Calculated properties

[r2SCAN] Na8Th3ZrTe12 (No. 5): compression modulus = 27 GPa
[r2SCAN] Co2GaB2 (No. 71): weighted surface energy of the Wulff shape = 1.58 J m-2, elongation of the Wulff polyhedron = 1.06